Compound, Space group, Functional, Remark, Mixing energy relative to Sn5GeSi4 and Sn5GeC4 in the Imm2 structure [meV atom⁻¹]
Sn5GeSi3C, Cm, LAK, doubtful: it includes the strain energy of another functional's geometry, 52.63